Computed values

At the DFT (PBE) level, CK₄PbTe (space group #160) shows a unit-cell parameter a of 5.598 Å, a lattice parameter c of 34.32 Å, a density of 2.692 g/cm^3 and a ⟨dNN⟩ of 2.992 Å.
At the DFT (PBE) level, a sheet of MoS₄Sn shows an average DOS within approximately ±0.2 eV of the Fermi level of 0.409 states/eV per atom.
According to PW91, O₆Pb₂SnTi (space group #107) (remark: doubtful: it includes the strain energy of another functional's geometry) has an E_f of -1.83 eV atom⁻¹.
According to DFT (PBE), K₂PtH₆ (potassium hexahydridoplatinate(IV)) (space group #225) (+2.4% equibiaxial strain in (110)) has a theoretical minimum vertical band gap of 4.028 eV.
At the DFT (PBE) level, In2AlAs2Sb (space group Imm2) (+0.75% shear strain between [010] and [001]) shows an energy relative to the unstrained structure of 0.161 meV/atom and a tangential stress of 0.256 GPa.
According to r2SCAN+D4, Bi₂CaMg₂ (space group #164) has an average electron effective mass of 0.30 mₑ.
At the DFT (PBE) level, double perovskite Cs2AgSbCl6 (space group Fm-3m) shows a static dielectric constant κ of 15.2.
At the r2SCAN meta-GGA level, GeHf₃O₈ (space group #10) shows a theoretical electronic band gap of 3.08 eV.
At the DFT (PBE) level, LaPd3N2I2 (space group Cc) shows an average DOS within approximately ±0.4 eV of the Fermi level of 0.385 states/eV per atom.
Experiment gives BrCuTe2 (P21/c) an optical gap of 1.2 eV (single crystal, 298 K, spectral reflectance). At the HSEsol level, BrCuTe₂ (space group #14) shows a theoretical electronic band gap of 1.32 eV.
At the DFT (PBE) level, InGaZnO₄ (indium gallium zinc oxide) (space group #160) (-0.75% equibiaxial strain in (0001)) (remark: doubtful) shows a hole conductivity effective mass (directional harmonic mean) of 1.008 mₑ.
At the DFT-LDA level, YB6 (space group Pm-3m) (+2.25% biaxial strain in the (111) plane) shows an average DOS within approximately ±0.2 eV of the Fermi level of 0.118 states/eV per atom, an energy relative to the unstrained structure of 5.637 meV/atom and a ⟨σ∥⟩ (tension positive) of 4.418 GPa.
At the DFT (PBEsol) level, O₄TiW (space group #65) (at a pressure of 4 GPa) shows a unit-cell parameter a of 6.592 Å, a cell length b of 6.813 Å, a lattice parameter c of 2.820 Å, a density of 7.753 g/cm^3, a ⟨dNN⟩ of 1.957 Å and a shortest W–neighbor distance in the first coordination shell of 1.943 Å.
According to PBE+D3, In2Ga6Se5S3 (space group P3m1) (at 0.5 GPa) has a theoretical electronic band gap of 0.81 eV.
At the DFT (PBEsol) level, Pt3Ag (space group Cmmm) (-1.5% uniaxial strain along [001], other dimensions held) shows a ⟨dNN⟩ of 2.706 Å, a shortest Pt–neighbor distance in the first coordination shell of 2.706 Å and a first-shell Pt bond distance (max.) of 2.784 Å.
According to LAK, a sheet of BiPTa2O4S4 has an average electron effective mass of 0.72 mₑ.
At the DFT (PBE) level, Al₃GaO₈Zn₂ (space group #8) shows a unit-cell parameter a of 17.34 Å, a cell length b of 3.119 Å, a lattice parameter c of 5.404 Å, a density of 4.678 g/cm^3, a ⟨dNN⟩ of 1.923 Å and a β angle of the conventional unit cell of 95.95 deg.
According to HSE06 hybrid DFT, a sheet of SnSe₂ (stannic selenide) (biaxially strained in plane by +3%) has an E_vac − E_CBM of 5.18 eV.
According to DFT (PBE), AlO₆Sc₃ (space group #8) has a density of 3.704 g/cm^3, a ⟨dNN⟩ of 1.979 Å, a unit-cell parameter a of 11.43 Å, a cell length b of 3.108 Å, a lattice parameter c of 6.761 Å and a β angle of the conventional unit cell of 105.8 deg.
When unstrained Rh2O3 (corundum type, R-3c) is measured, a = 5.11, c = 13.82 Å. When unstrained Rh2O3 (rhombohedral, R-3c) is measured, the density is 8.2 g/cm³. At the DFT (PBE) level, corundum-type dirhodium trioxide (+3% equibiaxial strain in (0001)) shows a unit-cell parameter a of 5.331 Å, a lattice parameter c of 13.53 Å, a density of 7.597 g/cm^3, a ⟨dNN⟩ of 2.077 Å, a shortest O–neighbor distance in the first coordination shell of 2.077 Å and a first-shell O bond distance (max.) of 2.096 Å.
At the revPBE+D3(BJ) level, BCu₂GaTe₄ (space group #82) shows a hole conductivity effective mass (directional harmonic mean) of 0.224 mₑ.
According to r2SCAN meta-GGA, Li2O (space group Fm-3m) (+2% biaxial strain in the (111) plane, other dimensions held) has an energy relative to the unstrained structure of 1.871 meV/atom and a ⟨σ∥⟩ (tension positive) of 3.655 GPa.
According to DFT (PBEsol), ordered Hf₀.₇₅Zr₀.₂₅O₂ (space group #38) (-1.6% uniaxial strain parallel to [010]) has a unit-cell parameter a of 3.596 Å, a cell length b of 7.006 Å, a lattice parameter c of 10.30 Å, a density of 9.658 g/cm^3, a ⟨dNN⟩ of 2.054 Å and a shortest Zr–neighbor distance in the first coordination shell of 2.055 Å.
According to DFT-LDA, arsenopyrite iron arsenide sulfide (remark: doubtful) has a hole conductivity effective mass (directional harmonic mean) of 1.675 mₑ.
At the DFT (PBE) level, FHY (space group #216) shows a V/N of 13.2 Å³/atom.
According to SevenNet-0 (machine-learned potential), CaO₉Ru₃Sr₂ (space group #65) has a V/N of 12.5 Å³/atom.
At the r2SCAN meta-GGA level, C₂Mn₇V (space group #123) (remark: doubtful) shows a N(EF) of 0.826 states/eV per atom, a spin polarization near EF of 17.77 % and a largest local magnetic moment (spin contribution) of 3.296 μB.
At the DFT (PBE) level, ordered Sn₀.₃₇₅Si₀.₆₂₅ (space group #156) shows a V/N of 25.9 Å³/atom.
At the DFT (PBE) level, CoGePd₃Si₃ (space group #6) (at a pressure of 8 GPa) shows a V/N of 13.9 Å³/atom.
At the SevenNet-l3i5 (machine-learned potential) level, MgZn7S8 (space group Pm) shows an E_f of -0.88 eV atom⁻¹.
At the r2SCAN meta-GGA level, a sheet of Ga₆S₃Se₂Te (uniaxially strained by -0.8% along a shortest lattice vector) (remark: doubtful) shows a valence band maximum below the vacuum level of 6.24 eV.
According to DFT-LDA, CCdSSi (space group #156) has an average DOS within approximately ±0.2 eV of the Fermi level of 0.421 states/eV per atom and a mean magnitude of the group velocity on the Fermi surface of 3.129 10⁵ m/s.